Computed values

Ag3Ge [Pm-3m] / DFT-HSE06 (remark: doubtful: it includes the strain energy of another functional's geometry) / energy of formation: 0.1 eV/atom
Cs3RbPb4Br12 [Pm] / DFT-PBEsol / energy of formation: -1.4 eV/atom
BaAu2O4 [I4_1/a] / rev-vdW-DF2 / energy of formation: -1.3 eV/atom
InBN2 [I-42d] / DFT (LDA) (remark: doubtful: it includes the strain energy of another functional's geometry) / energy of formation: -0.8 eV/atom